Computed values

At the r²SCAN level, recoil-free γ-ray resonance absorption by iridium-193 in TiIrGe [Ima2] shows an average isomer shift relative to Ir metal of -0.22 mm/s. At the r²SCAN level, Sr2InAlO5 [Cmc21] shows an avg. Bader charge (Sr) of 1.60 e, an avg. Bader charge (In) of 1.85 e, an avg. Bader charge (Al) of 2.54 e and an avg. Bader charge (O) of -1.52 e. At the r²SCAN level, recoil-free γ-ray resonance absorption by tin-119 in La2Pt4GaSn3 [P-4m2] shows a mean IS (vs. CaSnO3 or SnO2) of 1.57 mm/s. At the r²SCAN level, Mg6PtSn2 [Immm] shows a Drude plasma energy ħΩ_p of 3.97 eV, a Fermi velocity vF (rms) of 5.90 ×10⁵ m/s, a ρλ of 20.1 ×10⁻¹⁶ Ω m², a lowest plasma frequency ωp of 3.78 eV, a max. plasma freq. of 4.09 eV and a resistivity × MFP along the best axis of 18.9 ×10⁻¹⁶ Ω m². At the HSE level, TlFe2SnCl8 [P1] shows a magnitude of the largest Fe magnetic moment within atomic spheres of 3.91 μ_B and a magnitude of the largest Cl magnetic moment within atomic spheres of 0.16 μ_B. According to r²SCAN, Ca3Zn2Si3 [Cmcm] has an imaginary dielectric function ε2 (interband only) at 0.5 eV of 14, an imaginary dielectric function ε2 (interband only) at 0.75 eV of 20, an imaginary dielectric function ε2 (interband only) at 1 eV of 16, an imaginary dielectric function ε2 (interband only) at 1.25 eV of 14, an imaginary dielectric function ε2 (interband only) at 1.5 eV of 12 and an imaginary dielectric function ε2 (interband only) at 2 eV of 18. At the r²SCAN level, TaNb4Pt [P21/m] shows a width of the hyperbolic region of 0.00 eV and an average interband ε₂ between 800 and 2500 nm of 69. At the r²SCAN level, KAuZrS3 [P21/m] shows a ⟨V_Bader⟩(K) of 21.2 Å^3, a ⟨V_Bader⟩(Au) of 21.9 Å^3, a ⟨V_Bader⟩(Zr) of 12.5 Å^3 and a ⟨V_Bader⟩(S) of 29.2 Å^3. According to r²SCAN+rVV10, La3YBi4 [Cmmm] (remark: metallic, and in good metals electrons carry most of the heat) has a bulk/shear modulus ratio of 1.72, a longitudinal wave velocity of 3.49 km s⁻¹, a transverse wave speed cT of 2.00 km s⁻¹, a mean sound velocity vm of 2.22 km s⁻¹, a T_Debye of 202 K and a κL,min of 0.39 W m⁻¹ K⁻¹. According to r²SCAN, Au4In3Sn3 [Cm] has a CIELAB lightness of 90, a CIELAB a* (+ red, − green) of 1, a CIE 1976 b* coordinate of 2 and a CIELAB chroma C* of 2. According to r²SCAN, Ba2Ag3In2 [Cmcm] has a barium 5d density of states at the Fermi energy per eV per barium atom of 0.70, a silver 4d density of states at the Fermi energy per eV per silver atom of 0.036, an indium 5s density of states at the Fermi energy per eV per indium atom of 0.055 and an indium 5p density of states at the Fermi energy per eV per indium atom of 0.54. At the r²SCAN+U level, Cs4NpF10 [I4/m] shows a theoretical Eg^dir of 0.43 eV and a theoretical Eg (with SOC) of 0.34 eV. At the r²SCAN level, Pt2InSi2 [C2/m] shows a Pt 5d orbital occupancy per atom of 9.0, a Pt 5d-band center vs. EF (occupied states) of -4.59 eV, an In 5s orbital occupancy per atom of 1.3, an In 5s-band center vs. EF (occupied states) of -5.46 eV, an In 5p orbital occupancy per atom of 1.8 and an In 5p-band center vs. EF (occupied states) of -4.80 eV. According to r²SCAN+U, LaZnFe2O6 [Pm] has a Fe–O nearest-neighbor distance of 1.82 angstrom, a Zn–O nearest-neighbor distance of 1.95 angstrom and a La–O nearest-neighbor distance of 2.33 angstrom. According to r²SCAN, CaCoRu2B2 [Cmmm] (remark: metallic, and in good metals electrons carry most of the heat) has a bulk/shear modulus ratio of 1.90, a longitudinal wave velocity of 6.52 km s⁻¹, a transverse wave speed cT of 3.62 km s⁻¹, a mean sound velocity vm of 4.04 km s⁻¹, a T_Debye of 517 K and a κL,min of 1.4 W m⁻¹ K⁻¹. According to r²SCAN+rVV10, Cs5PtAs2 [P63/mmc] has an electronic density of states at the Fermi level N(EF) of 0.58 per eV per atom.